Crystal  Symmetry  System  Functional  Remark  Nb-rich activation energy for diffusion via equilibrium vacancies [eV]  Al-rich activation energy for diffusion via equilibrium vacancies [eV]
NbAl3  #139  vacancy-mediated Mn diffusion, Al sublattice, paired with V_Al, rich limits at the elemental references or the onset of spontaneous vacancy formation, other compounds not considered  RPBE on r²SCAN geometries  the same calculation in r2SCAN missed its lab check; diffusion in real samples may be far faster  2.72  3.28